crystal  space group  method  remark  alloy formation enthalpy from the R-3m parent compounds Mn3Ge2 and Mn3Si2 [meV per atom]
ordered Mn3Si1.5Ge0.5  R3m  SCAN+rVV10  doubtful: it includes the strain energy of another functional's geometry  1.379